AgCuZrS₃ (space group Cmcm, no. 63) by DFT-LDA (remark: doubtful: it includes the strain energy of another functional's geometry) → formation enthalpy -0.9 eV/atom
Pt₆AgAu (space group P4/mmm, no. 123), (2,2) superlattice by MACE-MPA-0 (machine-learned potential) → formation enthalpy 0.1 eV/atom